Calculated properties

Compound  Case  Functional  Remark  Result
S diffusion away from the bulk at the Si-terminated IrSi(011) surface  axis order b < a < c, 1.3 nm⁻² of S, most stable site (depth ≤ 2.15 Å) to most stable surface site  BEEF-vdW on rescaled rev-vdW-DF2 geometries  not checked against measurements; metastable, as a structure with a displaced host atom lies over 1 eV lower; a whole plane shifted sideways, so it may depend on the slab's size; a lower route may have been missed; the saddle leads to a state with a displaced host atom  overall activation barrier Ea (not ZPE-corrected) 0.40 eV
outward C diffusion at Ru(10-11)  1.5 × 10¹⁴ C atoms/cm², migration from the most favorable site 2.15–4.3 Å deep to the most favorable one no deeper than 2.15 Å  r2SCAN+rVV10 on rescaled rev-vdW-DF2 geometries  the same calculation in rev-vdW-DF2 missed its lab check  overall activation barrier Ea (not ZPE-corrected) 1.65 eV
hydroxylated rutile-SnO2(110) carrying 4.7 terminal OH nm⁻² and 4.7 bridging OH nm⁻²  reaction O-H* + Ti(NMe2)4 → O-Ti(NMe2)3* + HNMe2 (first ligand exchange), surface supercell of 1.29 nm²  RPBE//r2SCAN+rVV10  r2SCAN+rVV10 missed its lab check on barriers; no saddle was found; sensitive to the slab's thickness; the barrier from the intact adsorbed state is unknown; the path ends above the lowest product, and the step's own rise may be far lower  overall reaction barrier, maximum energy rise from any state to a subsequent state, including product desorption 0.53 eV
β-Si3N4(0001) surface with 6.0 NH2/nm² and 6.0 NH/nm²  reaction N-H* + Sn(iPr)(NMe2)3 → N-Sn(iPr)(NMe2)2* + HNMe2 (first ligand exchange), simulation cell of area 1.50 nm²  HSE06-D3(BJ)//r2SCAN+rVV10 with a ωB97M-V cluster correction  r2SCAN+rVV10 missed its lab check on barriers; includes a rearrangement after desorption  effective barrier with desorption included (largest climb from any state to a later one along the reaction path) 1.19 eV
hydroxylated α-Al2O3(0001) (15.3 bridging OH nm⁻²)  reaction O-H* + Sn(OMe)4 → O-Sn(OMe)3* + MeOH (first ligand exchange), simulation cell of area 1.37 nm²  rev-vdW-DF2//r2SCAN+rVV10  r2SCAN+rVV10 missed its lab check on barriers; the path ends above the lowest product, and the step's own rise may be far lower  effective barrier with desorption included (largest climb from any state to a later one along the reaction path) 0.81 eV
ZnF2(110)  ligand transfer F* + SiCl2(CH3)2 → Cl* + SiFCl(CH3)2, which hands Cl to a top Zn atom (originally bonded to 5 F), 1.65 nm² cell  HSE06-D3(BJ)//r2SCAN+rVV10  r2SCAN+rVV10 missed its lab check on barriers; a more strongly bound state lies off this path  overall activation energy with desorption included, taken as the largest climb from any state to a later one 0.87 eV
(110) RuAl with 1.0 F nm⁻² on its terrace  etch step *RuF2 + *F → RuF3(g) (the Ru is an adatom, and takes F from the terrace), cell area 1.00 nm²  RPBE//r2SCAN+rVV10  not checked against measurements; a higher saddle may lie on the way; a structure isn't fully relaxed; its electronic state is in doubt; r2SCAN+rVV10's magnetism here may be an artefact; the open-shell product is less sure  overall activation energy with desorption included, taken as the largest climb from any state to a later one 3.90 eV
hydroxyl-covered monoclinic ZrO2(001) bearing 7.5 μ-OH per nm²  etch step *Zr + *OH + HF(g) + NH3(g) → *Zr-F + H2O(g) + NH3(g) (HF turning OH into H2O, with NH3 as the proton's relay), in-plane cell area of 1.07 nm²  r2SCAN+rVV10  not checked against measurements; a better way to the gas may need less; a higher saddle may lie on the way; a lower path may exist; the saddle covers only a later part of the step  effective barrier (largest energy rise from an earlier to a later state along the pathway, including desorption) 2.34 eV
outward diffusion of O at the TiN(100) surface  4 O* per cell, areal density 5.6 nm⁻², weakest-binding O emerging from its minimum-energy site ≤ 2.15 Å deep to its minimum-energy surface site, other O* staying adsorbed  RPBE on rescaled rev-vdW-DF2 geometries  not checked against measurements; a host atom moved far off its site; a lower route may have been missed  overall activation barrier Ea (not ZPE-corrected) 0.13 eV
CaF2(111)  ligand transfer F* + HCl → Cl* + HF, which hands Cl to a top Ca atom (originally bonded to 7 F), 1.52 nm² cell  HSE06-D3(BJ)//r2SCAN+rVV10  r2SCAN+rVV10 missed its lab check on barriers; a higher saddle may lie on the way; a more strongly bound state lies off this path  overall activation energy with desorption included, taken as the largest climb from any state to a later one 0.39 eV
pristine amorphous HfO2 surface  etch step *Hf + *OH + HF(g) → *Hf-F + H2O(g) (HF turning OH into H2O; once the site has reacted with 1 HF), cell area 1.19 nm²  r2SCAN+rVV10  not checked against measurements; a higher saddle may lie on the way; one patch of a glass that a learned potential made  overall activation energy with desorption included, taken as the largest climb from any state to a later one 0.52 eV
LiF(100)  ligand transfer F* + PCl3 → Cl* + PFCl2, which hands Cl to a top Li atom (originally bonded to 5 F), cell area 1.18 nm²  r2SCAN+rVV10  this method missed its lab check on barriers; the product has a lower form; the products lie above the transition state; the saddle covers only part of the step  overall activation energy with desorption included, taken as the largest climb from any state to a later one 2.12 eV